compound	symmetry	method	result
CrCo3As4	Pm	r²SCAN	volume 14.1 Å³ per atom
RuCoNbSc	P4mm, No. 99	r²SCAN	volume 15.7 Å³ per atom
BaY2Zn6	P6/mmm	r²SCAN	electrons per atom (filled shells, Ba 5p) 6.0; band centre from the Fermi level (filled shells, Ba 5p) -13.45 eV; electrons per atom (filled shells, Y 4d) 2.6; band centre from the Fermi level (filled shells, Y 4d) -1.81 eV; electrons per atom (filled shells, Zn 3d) 10; band centre from the Fermi level (filled shells, Zn 3d) -7.29 eV
AmSb3O9	Cmcm, No. 63	r²SCAN	net magnetic moment 0.46 μB per atom
RuWP	Pnma, No. 62	r²SCAN	states at the Fermi level 0.71 per eV per atom
RuNi2Nb	P4/mmm, No. 123	r²SCAN	mean Bader basin volume (Nb) 12.1 Å³; mean Bader basin volume (Ni) 11.9 Å³; mean Bader basin volume (Ru) 15.7 Å³
Cs4Na2BiAs	P-6m2	r2SCAN+rVV10	electrons per atom (filled shells, As 4s) 1.8; band centre from the valence band top (filled shells, As 4s) -8.40 eV; electrons per atom (filled shells, As 4p) 4.7; band centre from the valence band top (filled shells, As 4p) -0.42 eV
C14H6K2O18Tb2	P-1	r2SCAN+rVV10	nearest neighbours (H–O) 0.98 Å; nearest neighbours (H–C) 1.09 Å; nearest neighbours (C–O) 1.25 Å; nearest neighbours (C–C) 1.39 Å; nearest neighbours (Tb–O) 2.33 Å; nearest neighbours (K–O) 2.70 Å